## Ti2Ir6B [Fm-3m], Nb substituting for Ti, 1 in 8
r²SCAN results
substitution energy: 0.88 eV

## SnGeSi₄ [No. 6], phosphorus substituting for silicon (P_Si) (site 4 of 8), 1 in 16
r²SCAN results
unit-cell parameter a: 6.949 Å
cell parameter along the b axis: 4.007 Å
lattice parameter c: 9.776 Å
mean dopant-site bond length (CN = 4): 2.483 Å
volume change per atom: -0.379 %

## RuWTaTi [No. 99], neutral titanium vacancy (V_Ti), 32-atom cell, from the pure elements
HSE06 results
remark: doubtful: it includes the strain energy of another functional's geometry
E_f: 5.29 eV

## CuLaS₂ [No. 166]
GW (G0W0@r2SCAN) results
photon energy at which the absorption coefficient reaches 10 μm⁻¹: 3.420 eV
reflectivity R(λ = 589 nm): 17.54 %
589 nm refractive index: 2.441
extinction coefficient κ (λ = 589 nm): 0.000
193 nm refractive index: 2.380
extinction coefficient κ (λ = 193 nm): 1.495

## SnSi5C3Ge3 [Pmm2], B substituting for C (site 1 of 3), 1 in 12
PET-OMAD-S (machine-learned potential) results
substitution energy: -0.75 eV

## PdSn [P63/mmc], (11-20) surface, 4.1 Å film
EV93 results
remark: doubtful
density of states within about 0.2 eV of the Fermi energy: 0.648 states/eV per atom

## Al₃Zn₂(101̄0) slab [No. 164], 9.7 Å film
r²SCAN results
average nearest-neighbor distance ⟨dNN⟩: 2.717 Å
slab thickness between the outermost nuclei: 8.689 Å
shortest nearest-neighbor distance: 2.674 Å

## RhLaSr₂ [No. 8], neutral native lanthanum interstitial (Laᵢ), 36-atom cell, from the pure elements
PBEsol results
E_f: 1.00 eV